{"formula": "Ba₂Cu₄InGe₃", "sg": "P4̄m2", "xc": "r2SCAN", "ΔH_f [eV/atom]": -0.29}